Crystal & Symmetry & System & Theory & Remark & Result \\
\hline
NaLiCl2 & R-3m & (11-20) surface, 7.5 Å film & PBE+D3(BJ) & doubtful: it includes the strain energy of another functional's geometry & E_surf 0.49 J/m2 \\
(010)-oriented TiMo surface & Cmmm, no. 65 & 13.9 Å film & revPBE & - & E_surf 2.18 J/m2 \\
(10-10)-oriented InAl2 surface & P-3m1, no. 164 & 10.6 Å film & PBE+D3(BJ) & doubtful: it includes the strain energy of another functional's geometry & E_surf 0.66 J/m2 \\
Ba3SrZr2Sn2O12 & I4mm, no. 107 & - & WC & - & theoretical band-gap energy 2.23 eV \\
Ti2VW3N6 & Imm2, no. 44 & - & LAK & doubtful & electronic DOS in a window of about ±0.4 eV centered on the Fermi energy 0.200 states/eV per atom \\
WOS & Cmmm & (100) surface, 10.4 Å film & GGA-PBEsol & - & electronic DOS in a window of about ±0.2 eV centered on the Fermi energy 0.675 states/eV per atom \\
NbRu3 & P4/mmm, no. 123 & Ni_Ru (site 2 of 2), under -1.6% of biaxial strain in the (001) plane, 1 in 24 & GGA-PBEsol & - & substitution energy E_sub -0.35 eV \\
Zr2TiN3 & Immm, no. 71 & - & vdW-DF-cx & doubtful: it includes the strain energy of another functional's geometry & energy relative to the composition-weighted average of ZrN and TiN in their Fm-3m forms 53.70 meV/atom \\